Computed values

| compound | space group | functional | result |
|---|---|---|---|
| potassium strontium antimonide (KSrSb) | P63/mmc | DFT-PBEsol | volume 34.2 Å³/atom |
| AlB3N3As | R3m | LAK | density of states within about 0.2 eV of the Fermi level 0.100 states/eV per atom |